{"compound": "MgNiN", "space_group": "P4/mmm", "system": "(110) surface, 8.8 Å film", "method": "DFT-PBEsol", "specific surface energy [J/m^2]": 0.9}
{"compound": "Fe₃Pt₂Ni (100) surface", "space_group": "C2/m", "system": "6.4 Å thick", "method": "DFT-PBEsol", "magnetization M [μB per atom]": 1.7}
{"compound": "Ca₂Al₃Si₄", "space_group": "P2₁", "system": "substitutional magnesium impurity at the calcium site (site 1 of 2), 1/8 substitution", "method": "DFT-PBEsol", "near-Fermi-level density of states (DOS, window half-width ≈ 0.4 eV) [states/eV per atom]": 0.363}
{"compound": "Ni₄AlGe", "space_group": "Pmc2₁", "system": "substitutional indium impurity at the aluminum site, 1/4 substitution", "method": "r2SCAN+SOC", "remark": "doubtful: it includes the strain energy of another functional's geometry", "substitution energy E_sub [eV]": 1.6}
{"compound": "CsTlCu₂Cl₄ (100) surface", "space_group": "I222", "system": "7.4 Å thick", "method": "r2SCAN+D3(BJ)-ATM", "remark": "doubtful: it includes the strain energy of another functional's geometry", "specific surface energy [J/m^2]": 0.2}
{"compound": "CaLaPt₄In₂", "space_group": "P6̄m2", "system": "substitutional silver impurity at the platinum site (next to 3 Ca, 3 In, 1 La and 4 Pt), 1/16 substitution", "method": "rev-vdW-DF2", "remark": "doubtful: it includes the strain energy of another functional's geometry", "substitution energy E_sub [eV]": 0.9}
{"compound": "trirutile Ta₂VO₆", "system": "substitutional platinum impurity at the tantalum site, 1/8 substitution", "method": "r2SCAN-L", "remark": "not the ground state; doubtful: it includes the strain energy of another functional's geometry", "substitution energy E_sub [eV]": 6.6}
{"compound": "Y₂CuO₄", "space_group": "Cmce", "method": "DFT-HSE06", "remark": "doubtful: it includes the strain energy of another functional's geometry", "ΔEf [eV per atom]": -2.8}
{"compound": "ordered Ba₀.₅Sr₀.₅IrRh₂In₄", "space_group": "P2/m", "method": "PET-OMat-S (machine-learned potential)", "B0 [GPa]": 67}
{"compound": "ZrFe₄Si₂ (001) surface", "space_group": "P4₂/mnm", "system": "5.5 Å thick", "method": "DFT-PBEsol", "specific surface energy [J/m^2]": 2.9}
{"compound": "OsAl₂ (001) surface", "space_group": "I4/mmm", "system": "16.6 Å thick", "method": "rSCAN", "specific surface energy [J/m^2]": 2.1}
{"compound": "ScFeSi", "space_group": "P4/nmm", "method": "DFT-r2SCAN", "unit-cell parameter a [Å]": 3.935, "lattice parameter c [Å]": 5.978}
{"compound": "W6PCl17", "space_group": "Imm2", "system": "neutral W vacancy (8-fold site), 24-atom cell", "method": "r2SCAN+D3(BJ)", "remark": "doubtful", "highest spin magnetic moment among all atomic sites [μ_B]": 0.397}
{"compound": "Ca₂PtAu", "space_group": "Amm2", "system": "neutral calcium-site vacancy (next to 3 Au and 4 Pt), relative to the pure elements, supercell of 24 atoms", "method": "DFT-PBEsol", "defect formation enthalpy ΔHf [eV]": 3.2}
{"compound": "FrCuO (100) surface", "space_group": "Cmcm", "system": "9.1 Å thick", "method": "DFT-r2SCAN", "CBM depth below vacuum [eV]": 1.5}
{"compound": "CuGa₂PSeS", "space_group": "C222₁", "method": "DFT-r2SCAN", "ΔEf [eV per atom]": -0.6}
{"compound": "Mg₆Ag₂Ga", "space_group": "P3̄m1", "system": "neutral silver-site vacancy, calculated in a cell of 36 atoms", "method": "DFT (LDA)", "near-Fermi-level density of states (DOS, window half-width ≈ 0.4 eV) [states/eV per atom]": 0.297}
{"compound": "ordered W₀.₂₅Mo₀.₇₅P₁.₅As₀.₅", "space_group": "Cm", "system": "substitutional oxygen impurity at the phosphorus site (site 2 of 6), 1/18 substitution", "method": "DFT-r2SCAN", "near-Fermi-level density of states (DOS, window half-width ≈ 0.4 eV) [states/eV per atom]": 0.232}
{"compound": "V2Ru", "space_group": "Cmcm", "method": "MS-B86bl", "remark": "doubtful: it includes the strain energy of another functional's geometry", "ΔEf [eV per atom]": -0.4}
{"compound": "Ti₅Mo₃", "space_group": "P4/mmm", "method": "EAM (force field)", "elastic modulus C44 [GPa]": 95.44, "Voigt-Reuss-Hill Poisson ratio ν_VRH": 0.305}
{"compound": "Zr₅Fe₄Co (110) surface", "space_group": "P4/mmm", "system": "6.6 Å thick", "method": "MACE-MPA-0 (machine-learned potential)", "specific surface energy [J/m^2]": 1.8}
{"compound": "CaScSe2", "space_group": "P4/mmm", "method": "DFT-PBEsol", "near-Fermi-level density of states (DOS, window half-width ≈ 0.4 eV) [states/eV per atom]": 0.414}
{"compound": "lacunar spinel Ti₄GaS₈", "system": "substitutional bromine impurity at the sulfur site (3-fold site), 3.12% Br doping", "method": "PBEsol+DMFT", "maximum PM-phase persistent d-shell moment [μ_B]": 0.378, "largest unscreened (instantaneous) d-shell local moment [μ_B]": 1.546}
{"compound": "LiNbO2", "space_group": "P63/mmc", "system": "Co substituting for Nb, 1 in 8", "method": "vdW-DF-cx", "remark": "doubtful: the moment doesn't fit the electron count, so bands are partly filled on this k-mesh", "total magnetization of the cell [μ_B]": 3.565, "highest spin magnetic moment among all atomic sites [μ_B]": 2.244}
{"compound": "La5Cu2Bi", "space_group": "I4/mcm", "system": "Pb substituting for Bi, 1 in 4", "method": "optB88-vdW", "remark": "doubtful: it includes the strain energy of another functional's geometry", "substitution energy E_sub [eV]": 0.7}
{"compound": "Sr2Ir3AgSn4", "space_group": "P-4m2", "system": "neutral Sn vacancy (site 2 of 3), 30-atom cell, from the pure elements", "method": "rev-vdW-DF2", "remark": "doubtful: it includes the strain energy of another functional's geometry", "defect formation enthalpy ΔHf [eV]": 2.3}
{"compound": "DyTiGe", "system": "(001) film, about 8 Å thick", "method": "PBEsol+SOC", "calculated band gap Eg [eV]": 0.0}
{"compound": "MgPtPd₄ (100) surface", "space_group": "Cmmm", "system": "5.9 Å thick", "method": "PET-OMat-S (machine-learned potential)", "specific surface energy [J/m^2]": 1.5}
{"compound": "MgCd₂Hg₄Te₇", "space_group": "Cm", "system": "substitutional antimony impurity at the tellurium site (next to 3 Cd and 1 Hg), 1/21 substitution", "method": "DFT-PBEsol", "remark": "doubtful", "substitution energy E_sub [eV]": 1.2}
{"compound": "Ta2W2S7Te", "space_group": "P3m1", "method": "optB88-vdW", "near-Fermi-level density of states (DOS, window half-width ≈ 0.4 eV) [states/eV per atom]": 0.361}
{"compound": "Sc₂PdGa₃ (101̄0) surface", "space_group": "P6₃/mmc", "system": "13.7 Å thick", "method": "DFT (LDA)", "calculated band gap Eg [eV]": 0.0}
{"compound": "hexagonal CdSe (101̄0) surface", "system": "11.2 Å thick", "method": "DFT-PBEsol", "specific surface energy [J/m^2]": 0.3}